## In3Al2N2P3 in R3m, -3% biaxial strain in the (0001) plane, other dimensions held
PET-MAD-S 1.6 (machine-learned potential) results
energy relative to the unstrained structure: 25.60 meV atom⁻¹
mean in-plane stress (negative in compression): -7.535 GPa

## beta-caesium lead bromide, -1.2% biaxial strain in the (001) plane
PET-MAD-S 1.6 (machine-learned potential) results
energy relative to the unstrained structure: 1.534 meV atom⁻¹
mean in-plane stress (negative in compression): -0.522 GPa

## Co5CuTi6 in Cmmm
PBEsol results
unit cell dimension a: 4.166 Å
lattice parameter b: 12.51 Å
unit cell dimension c: 5.939 Å
volumetric mass density: 6.927 g/cc
mean nearest-neighbor separation: 2.541 Å
smallest first-neighbour distance of titanium: 2.532 Å

## Na2AgTlF6 in R3, at 7.5 GPa
GLLB-SC results
remark: doubtful: the result may have an error that comes from the set-up or the analysis
electron band mass: 0.65 m0

## Ca2Pt2In in C2/c, +1% biaxial strain in the (100) plane
HSE06 results
computed bandgap: 0.00 eV

## Cd3Hg2S5 in Imm2
PET-OMAD-S (machine-learned potential) results
remark: without LO-TO splitting
highest Γ-point phonon frequency: 284 cm^-1

## Sn3ZnTe4 in R-3m
PET-MAD-S 1.6 (machine-learned potential) results
lowest zone-center optical phonon frequency (negative if imaginary): -51.25 cm^-1

## FePdTi2 in P4/mmm
vdW-DF-cx results
computed bandgap: 0.00 eV

## ZrAgSn in I4/mmm
MACE-MPA-0 (machine-learned potential) results
bulk elastic modulus: 105 GPa

## p-chloranil (C6Cl4O2)
HSE06+D3(BJ) results
remark: doubtful
electron band mass: 3.86 m0

## Nb2Mo5W5 in P2/c, +1% biaxial strain in the (001) plane, other dimensions held
HSE06 results
computed bandgap: 0.00 eV

## CdZn5STe3Se2 in Pm
M08-HX results
computed bandgap: 4.04 eV

## SrNi2O6 in P-31m, on the lattice of SrPt2O6
HSE06 results
largest on-site spin moment: 0.775 Bohr magnetons

## Y2LaScS6 in C2/m
PBEsol results
average distance from the La site to its 6 nearest neighbors: 2.824 Å

## Hf3Fe in Cmcm
LDA+SOC results
D(E) averaged from about 0.2 eV below to about 0.2 eV above E_F: 1.126 states/eV per atom

## CuAl3P2Se2 in P-4m2
r2SCAN results
electron band mass: 0.41 m0